[r²SCAN] LaCo2B2 [I4/mmm], neutral O interstitial, 25-atom cell: maximum change in position of a host atom = 0.299 Å
[r²SCAN] SrBeAsH [P4/nmm], point defect O_i⁰, cell size N_atoms = 32: maximum change in position of a host atom = 1.114 Å
[r2SCAN+D3(BJ)] SnPtS4 [P-3m1], point defect H_i⁰, cell size N_atoms = 36: maximum change in position of a host atom = 0.113 Å
[r²SCAN] Y3CuSiSe7 [P63], point defect Li_i⁰, cell size N_atoms = 24: maximum change in position of a host atom = 0.258 Å
[r²SCAN] Nb2CuCS2 [P3m1], point defect S_i⁰, cell size N_atoms = 24: maximum change in position of a host atom = 0.555 Å
[HSE06] CaH2ZnSiO5 [Cc], neutral O interstitial, 40-atom cell: maximum change in position of a host atom = 0.945 Å
[r²SCAN] Ba2ScZrO6 [Fm-3m], point defect Ba_i⁰, cell size N_atoms = 30: maximum change in position of a host atom = 0.639 Å
[r²SCAN] ordered Hf0.75Zr0.25O2 [I-42m], point defect V_O⁰ (next to 1 Hf and 1 Zr), cell size N_atoms = 24: maximum change in position of a host atom = 0.174 Å
[r²SCAN] ScHf4In5 [P4/mmm], point defect N_i⁰, cell size N_atoms = 40: maximum change in position of a host atom = 0.232 Å
[HSE06] monoclinic Ba2CoSi2O7, point defect H_i⁰, cell size N_atoms = 24: maximum change in position of a host atom = 1.135 Å
[r²SCAN] RuRh4 [C2/m], point defect O_i⁰, cell size N_atoms = 30: maximum change in position of a host atom = 0.290 Å
[r²SCAN] Ti10PdSb5 [C2], point defect C_i⁰, cell size N_atoms = 32: maximum change in position of a host atom = 0.459 Å
[r²SCAN] Ga4AsSb3 [P-4m2], neutral Cu interstitial, 32-atom cell: maximum change in position of a host atom = 0.142 Å
[r²SCAN] La2AsSe [R-3m], point defect La_i⁰, cell size N_atoms = 28: maximum change in position of a host atom = 0.400 Å
[r²SCAN] Mg2Rh5CoB2 [P4/mbm], point defect B_Rh⁰ (14-fold site), cell size N_atoms = 40: maximum change in position of a host atom = 1.076 Å
[r²SCAN] V3Ir4Al8 [Pm-3m], point defect Al_i⁰, cell size N_atoms = 30: maximum change in position of a host atom = 0.145 Å
[r²SCAN] HfPd9Bi2 [P4/mmm], point defect Bi_i⁰, cell size N_atoms = 24: maximum change in position of a host atom = 0.886 Å
[r²SCAN] Rb2MgMnF6 [P4/mmm], point defect Mn_i⁰, cell size N_atoms = 30 (remark: not the ground state): maximum change in position of a host atom = 1.182 Å
[r²SCAN] Cd4Zn2Se5Te [Cm], point defect Cd_i⁰, cell size N_atoms = 36: maximum change in position of a host atom = 0.198 Å
[r²SCAN] Ti4CuGaN2 [P-6m2], neutral Cu interstitial, 32-atom cell (remark: doubtful: the result may have an error that comes from the set-up or the analysis): maximum change in position of a host atom = 1.654 Å
[r²SCAN] BaPd4SnP2 [P4/mmm], neutral P-on-Pd antisite, 32-atom cell: maximum change in position of a host atom = 0.589 Å
[r²SCAN] MgRhNiIn [F-43m], point defect H_i⁰, cell size N_atoms = 32: maximum change in position of a host atom = 0.094 Å
[GGA-PBEsol] RbAg3CdC6N6 [P312], point defect Li_i⁰, cell size N_atoms = 34: maximum change in position of a host atom = 0.774 Å
[r²SCAN] Ta4Nb2C3 [P31m], point defect Nb_i⁰, cell size N_atoms = 27: maximum change in position of a host atom = 2.180 Å
[r²SCAN] SrCa2CuF8 [P-1], neutral H interstitial, 36-atom cell: maximum change in position of a host atom = 0.474 Å
[r²SCAN] Sr2TlInI6 [R3], point defect I_i⁰, cell size N_atoms = 30: maximum change in position of a host atom = 1.805 Å
[r2SCAN+rVV10] Co3NiO8 [R-3m], point defect Ni_Co⁰, cell size N_atoms = 24 (remark: doubtful: the cells may differ in a second way, such as a distortion that only some of them made, so their differences needn't come from the stated change): maximum change in position of a host atom = 0.031 Å
[GGA-PBEsol] ZrVSi2O7 [C2], point defect Vac_O⁰ (site 3 of 4), cell size N_atoms = 33: maximum change in position of a host atom = 0.273 Å
[r²SCAN] Zr4FeGa [P4/mcc], point defect C_i⁰, cell size N_atoms = 24: maximum change in position of a host atom = 0.563 Å
[HSE06] HgZn3SSe3 [P1], neutral Se interstitial, 32-atom cell: maximum change in position of a host atom = 1.135 Å
[r²SCAN] K5AuBi2 [R-3m], point defect Au_Bi⁰, cell size N_atoms = 32: maximum change in position of a host atom = 0.213 Å
[GGA-PBEsol] PbFCl-type CeOCl, point defect Li_i⁰, cell size N_atoms = 24: maximum change in position of a host atom = 0.047 Å